## AgCuI2 (Pmn21)
HSE06 hybrid DFT results
calculated minimum direct energy gap: 2.44 eV
calculated band gap including spin-orbit coupling: 2.20 eV
calculated smallest same-k valence-to-conduction gap with SOC: 2.20 eV

## rhombohedral KCd2Zn2P3 (R-3m)
HSE06 hybrid DFT results
calculated minimum direct energy gap: 0.25 eV
calculated band gap including spin-orbit coupling: 0.22 eV
calculated smallest same-k valence-to-conduction gap with SOC: 0.22 eV

## Cu2Zn3(SO4)2(OH)6·4H2O (P-1)
r2SCAN+U results
calculated minimum direct energy gap: 2.69 eV

## monoclinic CoSeO3·2H2O (P2_1/c)
HSE06 hybrid DFT results
calculated minimum direct energy gap: 4.82 eV

## tetragonal ZnInAlS4 (I-4)
HSE06 hybrid DFT results
calculated minimum direct energy gap: 3.17 eV
calculated band gap including spin-orbit coupling: 3.15 eV

## Ba3Sc2F12 (P4/mbm)
HSE06 hybrid DFT results
calculated minimum direct energy gap: 8.61 eV
calculated band gap including spin-orbit coupling: 8.60 eV

## tetragonal NiMnTaO6 (P4_2nm)
HSE06 hybrid DFT results
calculated minimum direct energy gap: 1.48 eV

## K2Po (Fm-3m)
r2SCAN+rVV10 results
calculated minimum direct energy gap: 2.05 eV
calculated band gap including spin-orbit coupling: 1.43 eV

## monoclinic C14H15FeNO2 (P2_1)
HSE06 hybrid DFT results
calculated minimum direct energy gap: 4.62 eV
calculated band gap including spin-orbit coupling: 4.58 eV

## BaWO4 (P21/c)
HSE06 hybrid DFT results
calculated minimum direct energy gap: 5.25 eV
calculated band gap including spin-orbit coupling: 5.11 eV
calculated smallest same-k valence-to-conduction gap with SOC: 5.20 eV

## monoclinic Na4Ga2S5 (P2_1/c)
HSE06 hybrid DFT results
calculated minimum direct energy gap: 3.68 eV
calculated band gap including spin-orbit coupling: 3.67 eV

## C14H10BrN3 (Cc)
HSE06 hybrid DFT results
calculated minimum direct energy gap: 2.55 eV
calculated band gap including spin-orbit coupling: 2.55 eV